compound, case, theory, remark, result
amorphous HfO2 with a surface F density of 6.7 nm⁻², "tricarbonyl(trimethylenemethane)ruthenium adsorbed on a full inhibitor layer of butanethiol (bound by BuSH + F* → C4H9S* + HF; 4.2 per nm²), 1.19 nm² supercell", transition-state theory on optB88-vdW//r²SCAN+rVV10, not checked against measurements; one patch of a glass that a learned potential made; the slab has a lower form; with estimated vibrations, Arrhenius activation energy for molecular desorption (250 °C) 0.77 eV; log10 k_des (k_des in s⁻¹) for desorption of the intact molecule at 150 °C 8.4; log10 k_des (k_des in s⁻¹) for desorption of the intact molecule at 250 °C 10.2; log10 k_des (k_des in s⁻¹) for desorption of the intact molecule at 350 °C 11.4
α-cristobalite SiO2(101) with a surface Si-H density of 4.9 nm⁻², "RuO4 adsorbed, 1.63 nm² supercell", transition-state theory on HSE06-D3(BJ)//r²SCAN+rVV10, "not checked against measurements; a lower, reacted state exists", Arrhenius activation energy for molecular desorption (250 °C) 0.27 eV; log10 k_des (k_des in s⁻¹) for desorption of the intact molecule at 150 °C 11.7; log10 k_des (k_des in s⁻¹) for desorption of the intact molecule at 250 °C 12.4; log10 k_des (k_des in s⁻¹) for desorption of the intact molecule at 350 °C 12.8; log10 k_des (k_des in s⁻¹) for desorption of the intact molecule at 450 °C 13.1
clean tungsten (110) surface, "(tert-butylimido)tris(dimethylamido)tantalum adsorbed on a full inhibitor layer of aniline (bound by aniline → C6H6N* + ½ H2; 2.7 per nm²), 1.48 nm² supercell", transition-state theory on optB88-vdW//r²SCAN+rVV10, not checked against measurements; with estimated vibrations, Arrhenius activation energy for molecular desorption (250 °C) 1.07 eV; log10 k_des (k_des in s⁻¹) for desorption of the intact molecule at 150 °C 7.0; log10 k_des (k_des in s⁻¹) for desorption of the intact molecule at 250 °C 9.5; log10 k_des (k_des in s⁻¹) for desorption of the intact molecule at 350 °C 11.1
clean ruthenium (0001) surface, "bis(cyclopentadienyl)dimethylhafnium adsorbed on a full inhibitor layer of bis(dimethylamino)dimethylsilane (bound by SiMe2(NMe2)2 → SiC6H17N2* + ½ H2; 1.9 per nm²), less one molecule per cell,, 1.57 nm² supercell", transition-state theory on r²SCAN+rVV10, not checked against measurements; with estimated vibrations, Arrhenius activation energy for molecular desorption (250 °C) 1.72 eV; log10 of the prefactor of molecular desorption in s⁻¹ at 250 °C 20.3; log10 k_des (k_des in s⁻¹) for desorption of the intact molecule at 150 °C -0.2; log10 k_des (k_des in s⁻¹) for desorption of the intact molecule at 250 °C 3.8; log10 k_des (k_des in s⁻¹) for desorption of the intact molecule at 350 °C 6.4
bare TiN(100) slab, "MoCl5 adsorbed on a full inhibitor layer of acetone (bound by acetone → C3H5O* + ½ H2; 3.4 per nm²), 1.78 nm² supercell", transition-state theory on optB88-vdW//r²SCAN+rVV10, not checked against measurements; with estimated vibrations, Arrhenius activation energy for molecular desorption (400 °C) 2.28 eV; log10 k_des (k_des in s⁻¹) for desorption of the intact molecule at 250 °C -2.7; log10 k_des (k_des in s⁻¹) for desorption of the intact molecule at 400 °C 2.2; log10 k_des (k_des in s⁻¹) for desorption of the intact molecule at 550 °C 5.3